Calculated properties

- substitutional O on the C site near the SiO<sub>2</sub>/4H-SiC(11-20) interface, interface 1, 2.5 Å inside the 4H-SiC: HSE06 (remark: one site in one model; this method missed its lab check) thermodynamic charge-state transition energy (+1/0) measured from the valence band top of 4H-SiC 1.36 eV